We ran HSE06 on r2SCAN geometries on a Ga atom (neighbours O at 1.89, 1.93, 2.04 and 2.17 Å; H at 1.97 Å; nearest metal Ga at 2.72 Å; 1.76 Å from the defect) with the most spin in its sphere at an O vacancy holding one H (charge 0; as H on metal; the missing O was bonded to 2 Ga and 1 Zn; nearest metals Ga at 1.8 Å, Zn at 2.0 Å, Ga at 2.2 Å, Ga at 2.6 Å and Ga at 2.8 Å) in amorphous ternary oxide containing gallium and zinc in a mole ratio of 5 to 1 (remark: not checked against measurements; a learned potential made the glass; this method's Ga and In couplings were 30 to 70% too small in two measured radicals; the isotropic part lacks core polarization; this form is never the stable one in HSE06) and found that its a_iso for ⁶⁹Ga is 2045 MHz, its principal value of A(⁶⁹Ga) with the smallest magnitude is 2002 MHz, its principal ⁶⁹Ga HFCC (middle in magnitude) is 2002 MHz and its ⁶⁹Ga hyperfine tensor eigenvalue of greatest magnitude is 2131 MHz.

We ran HSE06 on r2SCAN geometries on a Ga atom (neighbours O at 1.81, 1.85, 1.89 and 1.91 Å; nearest metal In at 2.83 Å; 3.72 Å from the defect) at an O vacancy (charge +1; the missing O was bonded to 2 In and 1 Ga; nearest metals In at 1.8 Å, Ga at 2.0 Å, Zn at 3.0 Å, In at 3.1 Å and Ga at 3.4 Å) in InGaZnO4 in a low-density amorphous state at 4.75 g/cm³ (remark: not checked against measurements; a learned potential made the glass; this method's Ga and In couplings were 30 to 70% too small in two measured radicals; the isotropic part lacks core polarization; this form is never the stable one in HSE06) and found that its a_iso for ⁶⁹Ga is -22.6 MHz, its principal value of A(⁶⁹Ga) with the smallest magnitude is -22.3 MHz, its principal ⁶⁹Ga HFCC (middle in magnitude) is -22.5 MHz and its ⁶⁹Ga hyperfine tensor eigenvalue of greatest magnitude is -22.9 MHz.

We ran r2SCAN on a Ga atom (neighbours O at 1.86, 1.90 and 1.92 Å; H at 1.58 Å; nearest metal Ga at 3.02 Å; 1.58 Å from the defect) at an O vacancy holding one H (charge 0; as H on metal; the missing O was bonded to 3 Ga; nearest metals Ga at 1.9 Å, Ga at 2.0 Å, Ga at 2.4 Å, Ga at 3.4 Å and Ga at 3.6 Å) in amorphous Ga2O3 (remark: not checked against measurements; a learned potential made the glass; it may ionize in a larger cell; this method's Ga and In couplings were 30 to 70% too small in two measured radicals; the isotropic part lacks core polarization; this form is never the stable one in HSE06) and found that its a_iso for ⁶⁹Ga is 1143 MHz, its principal value of A(⁶⁹Ga) with the smallest magnitude is 1123 MHz, its principal ⁶⁹Ga HFCC (middle in magnitude) is 1124 MHz and its ⁶⁹Ga hyperfine tensor eigenvalue of greatest magnitude is 1181 MHz.